Computed values

According to PBE0-D3(BJ) on r²SCAN+rVV10 geometries, the reaction Si-O + HCl → Si-Cl + H-O of one molecule with one Si-O bond in BPSG dielectric containing three boron and two phosphorus atoms per 14 silicon atoms (represented by Si28B6P4O75) (one bond chosen as representative, 1.6 Å long, coordination 4 O at the attacked Si and 2 Si at the leaving O, angle at that O 138°) (remark: the same calculation in r2SCAN+rVV10 missed its lab check on reaction energies; the glass is a bond-switching model; the attacked bond doesn't fully break) has a reaction energy (from the free gas and the empty glass, negative if favourable) of 1.27 eV.
According to optB88-vdW//rev-vdW-DF2, the reaction Si3H8(a) + Br(a) → SiH3SiH2SiH2(a) + HBr(a) on Sc/Si-terminated (010) ScSi (axis setting c < a < b) (remark: not checked against measurements; an adsorbate has partly split) has a reaction energy (each species adsorbed separately) of 2.36 eV.
At the rev-vdW-DF2 level, the reaction [CH3][N]1[SiH2]2[N]([CH3])[C]12[CH3]* → [CH3][N]1[SiH]2[N]([CH3])[C]12[CH3]* + H* on Ni/Si-terminated NiSi(010) (axes b < a < c) (remark: not checked against measurements; a bond is so stretched that an adsorbate may be little more than its pieces; a pose with a barely broken bond is lower) shows a reaction energy (each species adsorbed separately) of -0.44 eV.
According to rev-vdW-DF2, the reaction AlF* + H* → Al* + HF* on Rh(100) (remark: this method puts whole depositions too far uphill) has a reaction energy (each species adsorbed separately) of 2.10 eV.
At the optB88-vdW//rev-vdW-DF2 level, the reaction Ni(dmap)* + H* → Ni* + Hdmap* on Al-terminated Ni2Al3(10-11) (Hdmap: 1-dimethylamino-2-propanol, dmap: 1-dimethylamino-2-propoxide) (remark: this method puts whole depositions too far uphill) shows a reaction energy (each species adsorbed separately) of 2.03 eV.
At the r²SCAN+rVV10 level, the etch step (*Ge)(*GeF)2GeF + H(g) → (*GeF)2GeHF + *Ge• (H• breaking the Ge-Ge back bond) on Ge(110) with one F on each top Ge atom (1.36 nm² slab cell) (remark: not checked against measurements) shows a reaction energy (from the separated reactants to the product) of -1.37 eV.
At the HSE06-D3(BJ)//r²SCAN+rVV10 level, the etch step (*N)2(*NH)SiF + CHF3(g) → (*N)2SiF2 + *NH(CHF2) (CHF3 breaking the Si-N back bond (to *NH)) on amorphous Si3N4 with 4.3 F and 4.3 NH per nm² (at the Si that starts bonded to F at 1.59, N at 1.69, N at 1.80 and N at 1.84 Å, whose 1.69 Å bond breaks, 1.16 nm² cell) (remark: not checked against measurements; its edge-sharing tetrahedra may be unusually reactive; one patch of a glass that a learned potential made; one site of one small amorphous model; other bonds change too; the surface is metastable, as it has a lower form) shows a reaction energy (from the separated reactants to the product) of -2.44 eV.
At the rev-vdW-DF2//r²SCAN+rVV10 level, the reaction Ga(CH3)2* + H* → GaCH3* + CH4(g) (elimination from an adsorbed fragment; the group's CH3 leaves with the other site's H) at two bonded surface atoms (Al-H and N-Ga(CH3)2) on otherwise clean AlN(10-10) (1.23 nm² cell) (remark: not checked against measurements; the surface rearranged as it relaxed) shows a reaction energy (to the separated products) of 0.71 eV, a reaction energy (to the adsorbed products, before desorption) of 0.42 eV and a desorption energy of the gaseous product of 0.29 eV.
According to RPBE//r²SCAN+rVV10, the reaction O-H* + TiCl4 → O-TiCl3* + HCl (first ligand exchange) on OH-covered bixbyite Y2O3(111), bridging OH site density 3.1 per nm² (in-plane supercell area 1.94 nm²) (remark: not checked against measurements; other bonds change too) has a reaction energy (from the separated reactants to the separated products) of -0.55 eV and a desorption energy of the gaseous product of 0.01 eV.
At the PBE0-D3(BJ) on r²SCAN+rVV10 geometries level, the reaction B-N + H2S → B-SH + H-N of one molecule with one B-N bond in sp²-bonded amorphous BN (for cleavage of one 1.41 Å bond selected for a low transition-state energy, where the attacked B has 3 N neighbors and the departing N has 3 B neighbors, with angles of 112° and 123° to the bond at that N) (remark: the same calculation in r2SCAN+rVV10 missed its lab check on reaction energies; the glass is a bond-switching model; other bonds change too; the attacked bond doesn't fully break) shows a reaction energy (from the free gas and the empty glass, negative if favourable) of 0.00 eV.
At the RPBE//rev-vdW-DF2 level, the dissociation of adsorbed Al(CH3CH(CH2)CH3)3I into adsorbed Al(CH3CH(CH2)CH3)3 and adsorbed I on Al/Cu-terminated η2-CuAl(001), indexed with b < c < a (remark: this method puts whole depositions too far uphill; a pose with a barely broken bond is lower) shows a reaction energy (each species adsorbed separately) of -0.14 eV.
At the r²SCAN+rVV10//rev-vdW-DF2 level, SiH3CH3(ads) → SiH2CH3(ads) + H(ads) on tetragonal MoSi2(110) (Mo/Si termination) (remark: not checked against measurements) shows a reaction energy (each species adsorbed separately) of 0.13 eV.
At the optB88-vdW//rev-vdW-DF2 level, the reaction Zr(CH3C(CH2)CH3)CpCl2* → ZrCpCl2* + CH3C(CH2)CH3* on Al-terminated D023-ZrAl3(110) (remark: this method puts whole depositions too far uphill; a bond is so stretched that an adsorbate may be little more than its pieces) shows a reaction energy (each species adsorbed separately) of -0.92 eV.
According to RPBE//rev-vdW-DF2, the reaction Al(EtCp)Cl* → AlCl* + (EtCp)* on Al-terminated NiAl(100) (remark: this method puts whole depositions too far uphill; an adsorbate's ring lies on the surface, and has nearly left its metal) has a reaction energy (each species adsorbed separately) of -1.38 eV.
At the optB88-vdW//rev-vdW-DF2 level, NH3* → NH2* + H* on the Si/Ti-terminated C54-TiSi2(131) surface (lattice parameters a < b < c) (remark: not checked against measurements) shows a reaction energy (each species adsorbed separately) of 0.09 eV.
At the r²SCAN+rVV10 level, the reaction CH3* + H* → CH4(g) (recombinative desorption) at two bonded surface atoms (In-CH3 and N-H) on otherwise uncovered (11-20) surface of InN (in-plane supercell area 1.40 nm²) (remark: not checked against measurements; the surface rearranged as it relaxed) shows a reaction energy (to the separated products) of 1.05 eV, a reaction energy (to the adsorbed products, before desorption) of 0.75 eV and a desorption energy of the gaseous product of 0.30 eV.
At the optB88-vdW//rev-vdW-DF2 level, Rh(CH2CHCH2)(CO)2* → Rh(CH2CHCH2)(CO)* + CO* over RhAl(110) terminated by Al and Rh, Al(CH3) precoverage 4.0 nm⁻² (slab cell with a surface area of 1.01 nm²) (remark: this method puts whole depositions too far uphill; an adsorbed state may be short-lived) shows a reaction energy (each species adsorbed separately) of -0.85 eV.
At the r²SCAN+rVV10 level, the etch step SF4(g) → F (on 2 Sr) + F (on 3 Sr and 1 Ti) + SF2 (on 2 O and 2 Sr), with the surface's Ti-O, Sr-O and Sr-O parted (SF4 breaking its S-F bond) on bare tetragonal SrTiO3(001), SrO-ended (1.21 nm² cell) (remark: not checked against measurements) shows a reaction energy (from the separated reactants to the product) of -4.87 eV.
At the rev-vdW-DF2 level, the reaction CO* → C* + O* on Al/Cu-terminated θ-CuAl2(101) (remark: not checked against measurements; the surface itself rearranges) shows a reaction energy (each species adsorbed separately) of -1.52 eV.
According to RPBE//rev-vdW-DF2, the elementary step Si2H6* → SiH3SiH2* + H* on CoSi(100) (Co/Si termination, Si precoverage 13.7 nm⁻²) (slab cell with a surface area of 1.17 nm²) (remark: not checked against measurements) has a reaction energy (each species adsorbed separately) of -1.28 eV.
According to optB88-vdW//rev-vdW-DF2, H loss from Si3H8* to give SiH3SiH2SiH2* and H* on the Si-terminated (110) facet of Mo3Si already carrying 8.9 Cl adatoms per nm² (slab cell with a surface area of 1.35 nm²) (remark: not checked against measurements; the surface itself rearranges; the layer rearranges into a higher form than its reference, and a lower one may exist; an adsorbed state may be short-lived) has a reaction energy (each species adsorbed separately) of 0.53 eV.
According to RPBE//rev-vdW-DF2, the elementary step HCOOH* → HCO* + OH* on Ru(0001) at an O precoverage of 9.8 nm⁻² (slab cell with a surface area of 1.02 nm²) (remark: not checked against measurements) has a reaction energy (each species adsorbed separately) of 1.04 eV.
At the rev-vdW-DF2 level, *BH2I → *BH2 + *I over Mo(111) (remark: not checked against measurements) shows a reaction energy (each species adsorbed separately) of -3.83 eV.
According to rev-vdW-DF2//r²SCAN+rVV10, the reaction O-Si(OEt)3* + NH2 → O-Si(OEt)2(OCHMe)* + NH3 (hydrogen abstraction by a radical; following O-H* + Si(OEt)4 → O-Si(OEt)3* + EtOH; the grafted Si is bonded to one O of the surface) on (101)-oriented alpha-cristobalite SiO2 with a silanol number of 4.9 OH/nm2 (all single silanols) (A_cell = 1.63 nm²) (remark: not checked against measurements) has a reaction energy (from the separated reactants to the separated products) of -0.55 eV, a reaction energy (from the separated reactants to the adsorbed products, before desorption) of -0.81 eV and a desorption energy of the gaseous product of 0.26 eV.
At the RPBE//rev-vdW-DF2 level, the reaction SiH3Cl* → SiH2Cl* + H* on Si-terminated tetragonal WSi2(112) precovered with 9.6 Si per nm² (1.24 nm² cell) (remark: not checked against measurements; the surface itself rearranges) shows a reaction energy (each species adsorbed separately) of -0.90 eV.
At the HSE06-D3(BJ)//r²SCAN+rVV10 level, the etch step (*Si)2SiI2 → the surface without it + SiI2(g) (SiI2 leaving; once the site has reacted with 1 HI) on Si(111), with one H on each top Si atom (1.15 nm² cell) (remark: r2SCAN+rVV10 missed its lab check on desorption) shows a reaction energy (to the separated products) of 3.37 eV.
At the rev-vdW-DF2 level, dissociation of adsorbed cyclo[CH2CH2CH2CH2CH2] into cyclo[CH2CH2CH2CH2CH]* and H* on Si/Ti-terminated Ti5Si3(0001) (remark: not checked against measurements; the program warned about an electronic state) shows a reaction energy (each species adsorbed separately) of -2.00 eV.
According to rev-vdW-DF2, the reaction CH3CH2I* → CH2CH2I* + H* on Ir(111) precovered with 11.6 F per nm² (1.03 nm² cell) (remark: not checked against measurements) has a reaction energy (each species adsorbed separately) of -0.01 eV.
At the RPBE//r²SCAN+rVV10 level, the etch step (*N)(*O)2Si(NH2) + HF(g) + NH3(g) → (*N)(*O)SiF(NH2) + *OH + NH3(g) (HF breaking the Si-O back bond, with NH3 as the proton's relay) on NH2/OH/NH-terminated a-Si2N2O (1.7, 3.4 and 3.4 groups/nm², respectively) (Si site, starting coordination 2 O (1.63, 1.64 Å) + 2 N (1.71, 1.72 Å), rupture of the 1.63 Å bond, lateral cell area 1.18 nm²) (remark: not checked against measurements; one patch of a glass that a learned potential made; one site of one small amorphous model; the surface is metastable, as it has a lower form) shows a reaction energy (from the separated reactants to the separated products, at the best site found) of -0.09 eV.
According to optB88-vdW//rev-vdW-DF2, the decomposition of AlH(CH3)2* to AlH(CH3)* + CH3* on CH3-covered Al/Co-terminated CoAl(110) at 6.6 CH3/nm² (slab cell with a surface area of 0.91 nm²) (remark: this method puts whole depositions too far uphill; the layer rearranges into a higher form than its reference, and a lower one may exist) has a reaction energy (each species adsorbed separately) of 0.27 eV.
According to RPBE//rev-vdW-DF2, the reaction cyclo[CH(Si)CHCHCHCH]* → (Cp)* + Si* on Si-terminated Mo5Si3(110) (remark: not checked against measurements) has a reaction energy (each species adsorbed separately) of 0.56 eV.
According to optB88-vdW//rev-vdW-DF2, Si2H6(ad) → 2 SiH3(ad) on Si-terminated NbSi2(10-12), precovered with 13.7 Si per nm² (slab cell with a surface area of 1.53 nm²) (remark: not checked against measurements; the layer has a lower arrangement that the search missed) has a reaction energy (each species adsorbed separately) of -1.07 eV.